Computed values

rhombohedral SrSnHf₂O₆ [R3, no. 146], neutral Vac_O center (next to 2 Hf and 1 Sn), 30-atom simulation cell, with respect to the elemental phases by hybrid DFT (HSE06) -> E_form 5.38 eV
hexagonal YNi₃AlB [P6/mmm, no. 191], neutral Ni_B center, 36-atom simulation cell, with respect to the elemental phases by BEEF-vdW (remark: doubtful: it includes the strain energy of another functional's geometry) -> E_form 2.17 eV
tetragonal La₂SbTe₃ [P4/nmm, no. 129], neutral Sb_Te center (site 2 of 3), 24-atom simulation cell, with respect to the elemental phases by DFT (r2SCAN) (remark: doubtful) -> E_form 1.79 eV
monoclinic Li₅CuO₄ [C2/m, no. 12], neutral Vac_Cu center, 40-atom simulation cell, with respect to the elemental phases by SevenNet-0 (machine-learned potential) -> E_form 4.54 eV
K2Ag2ZrS4 [C2], neutral Zr-on-Ag antisite (site 1 of 2), 36-atom cell, from the pure elements by TM (remark: doubtful: it includes the strain energy of another functional's geometry) -> E_form -0.17 eV
trigonal Ga₇AlTe₄Se₄ [P3m1, no. 156], neutral Vac_Ga center (site 6 of 7), 48-atom simulation cell, with respect to the elemental phases by r²SCAN+D3(BJ) (remark: doubtful: a label or description may not fit the structure that was computed) -> E_form 1.90 eV
monoclinic V₁₁Fe [C2/m, no. 12], neutral Va_V center (site 2 of 5), 24-atom supercell, Fe-rich conditions by DFT (PBEsol) -> E_form 2.86 eV
ullmannite-type PdSbSe, neutral Cᵢ center, 24-atom simulation cell, with respect to the elemental phases by DFT (PBEsol) -> E_form 4.20 eV